{"compound": "WMoS4", "system": "nanosheet", "method": "TPSS", "electron affinity [eV]": 4.01}
{"compound": "ZrPdGe2", "space_group": "Pmc21, orthorhombic", "method": "PET-OMat-S (machine-learned potential)", "volume [Å³ per atom]": 18.1}
{"compound": "HfTi3O8", "space_group": "C222, orthorhombic", "system": "+4.5% (010) biaxial strain, out-of-plane dimension fixed", "method": "GFN1-xTB (tight binding)", "energy relative to the unstrained cell [meV/atom]": 38.06, "mean in-plane stress, positive in tension [GPa]": 11.03}
{"compound": "BaPbHf2O6", "space_group": "P4/mmm, tetragonal", "method": "GW (G0W0@PBE)", "theoretical band gap [eV]": 4.08}
{"compound": "wurtzite ZnS", "space_group": "P63mc", "method": "DFT (PBEsol)", "lattice constant a [Å]": 3.782, "lattice constant c [Å]": 6.208, "density [g/cm³]": 4.208, "mean distance to the nearest neighbour [Å]": 2.319, "experiment": "a = 3.82, c = 6.26 Å (wurtzite, 300 K), density = 4.09 g/cm³ (wurtzite 2H, X-ray density)"}
{"compound": "Co2FeCd", "space_group": "P4/mmm, tetragonal", "method": "DFT (PBE)", "formation energy [eV per atom]": 0.12}
{"compound": "Sb2SSeI2", "system": "nanosheet, in-plane εxx = εyy = -1.5%", "method": "HSE06@PBE", "ionization energy [eV]": 6.43}
{"compound": "Ni5Cd4Ga", "space_group": "P4/m, tetragonal", "system": "same cell size and shape as Ni5Zn4Ga", "method": "DFT (PBEsol)", "density of states within about 0.2 eV of the Fermi level [states/eV per atom]": 0.503}
{"compound": "Nb3V3Sn2", "space_group": "R32, rhombohedral", "system": "(0001) plane strained biaxially by +1.6%", "method": "DFT-LDA", "theoretical band gap [eV]": 0.00}
{"compound": "Ti3ZrO8", "space_group": "Pmm2, orthorhombic", "method": "r2SCAN+rVV10", "remark": "doubtful", "electron effective mass [electron masses]": 1.49}
{"compound": "Al2AsSb", "space_group": "R3m", "system": "+1.5% biaxial strain in the (0001) plane, other dimensions held", "method": "PBE+D3(BJ)", "theoretical band gap [eV]": 0.41}
{"compound": "Ru3IrCo3", "space_group": "P3m1, trigonal", "system": "-3% strain along [0001], no Poisson relaxation", "method": "DFT (PBE)", "remark": "doubtful", "energy relative to the unstrained cell [meV/atom]": 18.05}
{"compound": "SnSi4C5", "space_group": "P3m1, trigonal", "method": "GFN1-xTB (tight binding)", "bulk modulus [GPa]": 199}
{"compound": "V2Sn2S7Se", "space_group": "P3m1, trigonal", "method": "PBE+D3(BJ)", "largest spin moment on one atom [μB]": 1.101}
{"compound": "GeSi4C5", "space_group": "I-4, tetragonal", "system": "same cell size and shape as SnSi4C5", "method": "DFT (PBEsol)", "lowest optical phonon at the zone centre (negative if imaginary) [cm⁻¹]": 266.2, "mean electronic relative permittivity": 7.504, "long-wavelength refractive index (mean over directions)": 2.739}
{"compound": "Sc5Al2As7", "space_group": "C2/m", "method": "SevenNet-l3i5 (machine-learned potential)", "lowest optical phonon at the zone centre (negative if imaginary) [cm⁻¹]": 80.22}
{"compound": "CuSbS2O8", "space_group": "Pm, monoclinic", "system": "(001) plane strained biaxially by -0.8%", "method": "DFT (PBEsol)", "energy relative to the unstrained cell [meV/atom]": 0.758, "mean in-plane stress, positive in tension [GPa]": -0.732}
{"compound": "Al2Ga2NP3", "space_group": "R3m, rhombohedral", "system": "P = 3 GPa", "method": "DFT (PBEsol)", "volume [Å³ per atom]": 17.5}
{"compound": "BaHg", "space_group": "Pm-3m", "method": "PET-OMat-S (machine-learned potential)", "remark": "without LO-TO splitting", "highest zone-center phonon [cm⁻¹]": 63}
{"compound": "Pt2Cu", "space_group": "I4/mmm, tetragonal", "method": "RPBE", "density of states within about 0.2 eV of the Fermi level [states/eV per atom]": 1.186, "mean Fermi velocity [10⁵ m/s]": 3.535}
{"compound": "WReO6", "space_group": "P4/mmm, tetragonal", "method": "DFT (PBE)", "density [g/cm³]": 6.973, "mean distance to the nearest neighbour [Å]": 1.899, "lattice constant a [Å]": 3.813, "lattice constant c [Å]": 7.631, "mean distance from the Re site to its 6 nearest neighbours [Å]": 1.900}
{"compound": "KAgH2O2", "space_group": "Pm, monoclinic", "method": "revPBE", "remark": "doubtful: it includes the strain energy of another functional's geometry", "formation energy [eV per atom]": -0.78}
{"compound": "AlIn3Bi4", "space_group": "P-43m", "method": "DFT (PBE)", "remark": "without LO-TO splitting", "highest zone-center phonon [cm⁻¹]": 241}
{"compound": "NbMoSe2Te2", "space_group": "P3m1, trigonal", "method": "vdW-DF-cx", "density of states within about 0.2 eV of the Fermi level [states/eV per atom]": 0.576}